Computed values

formula & space group & case & method & remark & result \\
\hline
PdCo$_{3}$ & P4/mmm, #123 & - & OFR2 & - & density of states within about 0.4 eV of the Fermi energy 1.072 states/eV per atom; spin polarization near E$_{F}$ -70.56 %; largest on-site spin moment 1.875 Bohr magnetons \\
Ni3AuC & Pm-3m & - & hybrid DFT (HSE06) & doubtful: the run may have ended in a false, metastable or unconverged electronic or spin state & density of states within about 0.4 eV of the Fermi energy 0.363 states/eV per atom; spin polarization near E$_{F}$ 6.30 %; largest on-site spin moment 0.346 Bohr magnetons \\
GeSiC3 & Cm & neutral Ge vacancy (site 1 of 2), 50-atom cell & DFT-LDA & - & density of states within about 0.4 eV of the Fermi energy 0.124 states/eV per atom \\
NiCoHfSi$_{3}$ & R3m, #160 & - & r2SCAN+rVV10 & - & density of states within about 0.4 eV of the Fermi energy 0.348 states/eV per atom \\
UB2 & P6/mmm & - & HISS & - & density of states within about 0.4 eV of the Fermi energy 0.380 states/eV per atom \\
MnNi3Zn2 & P-3m1 & Pd substituting for Ni (next to 1 Mn and 7 Zn), 1 in 18 & DFT (r2SCAN) & - & density of states within about 0.4 eV of the Fermi energy 0.401 states/eV per atom; spin polarization near E$_{F}$ -13.63 %; total magnetic moment per cell 30.51 Bohr magnetons; largest on-site spin moment 3.707 Bohr magnetons \\
Al$_{4}$Fe$_{8}$U & C2/m, #12 & neutral U on the Fe site (site 2 of 2), 26-atom cell & DFT (r2SCAN) & doubtful & density of states within about 0.4 eV of the Fermi energy 0.670 states/eV per atom; spin polarization near E$_{F}$ -30.75 %; total magnetic moment per cell 21.96 Bohr magnetons; largest on-site spin moment 2.588 Bohr magnetons \\
Al$_{2}$CuTa & P4/mmm, #123 & neutral Al monovacancy, 32-atom cell & hybrid DFT (HSE06) & - & density of states within about 0.4 eV of the Fermi energy 0.254 states/eV per atom \\
Hf2IrSi2 & P4/mbm & - & TPSS & - & density of states within about 0.4 eV of the Fermi energy 0.356 states/eV per atom \\
Al5 Nb1 Ti1 W1 & P4/mmm, No. 123 & $\mathrm{Re_{W}}$ center, site fraction 1/4 & hybrid DFT (HSE06) & - & density of states within about 0.4 eV of the Fermi energy 0.446 states/eV per atom \\
Ti2Ni & I4/mcm & - & DFT (r2SCAN) & - & density of states within about 0.4 eV of the Fermi energy 1.413 states/eV per atom \\
Ga$_{2}$FeZr$_{6}$ & P$\bar{6}$2m, #189 & - & DFT (r2SCAN) & doubtful: the average over energy may be far from the value at the Fermi level itself, and can even change the other way & density of states within about 0.4 eV of the Fermi energy 1.029 states/eV per atom \\
Cu$_{2}$AgAu$_{4}$ & Pbam, #55 & - & vdW-DF-cx & - & density of states within about 0.4 eV of the Fermi energy 0.305 states/eV per atom \\
InPt$_{4}$Sc$_{3}$ & R$\bar{3}$m, #166 & neutral Sc on the In site, 32-atom cell & hybrid DFT (HSE06) & - & density of states within about 0.4 eV of the Fermi energy 0.423 states/eV per atom \\
TiHf$_{3}$Se$_{6}$Te$_{2}$ & P2/m, #10 & neutral Ti on the Te site, 24-atom cell & MS1 & - & density of states within about 0.4 eV of the Fermi energy 0.467 states/eV per atom \\
Al$_{6}$Ag$_{6}$La & C2/m, #12 & neutral La interstitial, 26-atom cell & DFT (r2SCAN) & - & density of states within about 0.4 eV of the Fermi energy 0.338 states/eV per atom \\